First-principles data

Formula & Space group & System & Theory & Result \\
\hline
monoclinic ordered Hf0.5Zr1.5S3(010) surface & C2/m & film 21.3 angstroms in thickness & PBEsol & mean density of states in a window of roughly ±0.2 eV centred on EF 0.349 states/eV per atom \\
CaMgLa2 & P4mm & (110) surface, 13.0 Å film & r2SCAN & work function 2.85 eV \\